## orthorhombic antipolar Hf₀.₅Zr₀.₅O₂ (space group No. 61, Pbca) containing calcium on 3.12% of its cation sites and charge-balancing oxygen vacancies on 1.56% of its O sites, film constrained in plane to the (001) net of the polar phase, biaxially strained by -1%, own lowest-energy orientation, alloy modeled by one Zr₁₆Hf₁₅CaO₆₃ SQS
r²SCAN+rVV10 results
remark: not checked against measurements
energy relative to the polar Pca21 film: -19.6 meV per formula unit

## HfO₂ (polar orthorhombic Pca2₁) doped with Mg on 3.12% of the cation sublattice and charge-balanced by vacancies on 1.56% of O sites, film constrained in plane to the (111) net of the polar phase, biaxially strained by 0%, own lowest-energy orientation, alloy modeled by one Hf₃₁MgO₆₃ SQS
r²SCAN+rVV10 results
remark: not checked against measurements
energy relative to the polar Pca21 film: 0.0 meV per formula unit

## Ti-doped monoclinic ZrO₂ (P21/c) with 6.25% of cation sites substituted, film constrained in plane to the (111) net of the polar phase, biaxially strained by -1%, own lowest-energy orientation, alloy modeled by one Zr₃₀Ti₂O₆₄ SQS
LDA results
remark: not checked against measurements; the monoclinic phase is strongly distorted
energy relative to the polar Pca21 film: 27.4 meV per formula unit

## Ge-doped antipolar orthorhombic Pbca Hf₀.₅Zr₀.₅O₂ with 6.25% of the cation sites occupied by Ge, film constrained in plane to the (001) net of the polar phase, biaxially strained by -3%, own lowest-energy orientation, alloy modeled by one Hf₁₅Zr₁₅Ge₂O₆₄ SQS
r²SCAN+rVV10 results
remark: not checked against measurements
energy relative to the polar Pca21 film: -50.4 meV per formula unit

## polar orthorhombic (Pca21) Hf0.5Zr0.5O2 with Ce on 6.25% of the cation sites, clamped to the polar phase's (001) plane at -3% biaxial strain, in its own lowest orientation, one quasi-random Hf15Zr15Ce2O64 cell
r2SCAN results
remark: not checked against measurements
energy relative to the polar Pca21 film: -61.1 meV per formula unit

## orthorhombic antipolar HfO₂ (space group No. 61, Pbca) containing barium on 3.12% of its cation sites and charge-balancing oxygen vacancies on 1.56% of its O sites, film constrained in plane to the (111) net of the polar phase, biaxially strained by -3%, own lowest-energy orientation, alloy modeled by one Hf₃₁BaO₆₃ SQS
LDA results
remark: not checked against measurements
energy relative to the polar Pca21 film: -37.6 meV per formula unit

## orthorhombic antipolar Hf₀.₅Zr₀.₅O₂ (space group No. 61, Pbca) containing scandium on 6.25% of its cation sites and charge-balancing oxygen vacancies on 1.56% of its O sites, film constrained in plane to the (001) net of the polar phase, biaxially strained by +1%, own lowest-energy orientation, alloy modeled by one Hf₁₅Zr₁₅Sc₂O₆₃ SQS
HSE06 on r²SCAN+rVV10 geometries results
remark: not checked against measurements
energy relative to the polar Pca21 film: -9.4 meV per formula unit

## ZrO₂ (polar orthorhombic Pca2₁) doped with Gd on 6.25% of the cation sublattice and charge-balanced by vacancies on 1.56% of O sites, film constrained in plane to the (001) net of the polar phase, biaxially strained by -2%, own lowest-energy orientation, alloy modeled by one Zr₃₀Gd₂O₆₃ SQS
r²SCAN+rVV10 results
remark: not checked against measurements
energy relative to the polar Pca21 film: -25.3 meV per formula unit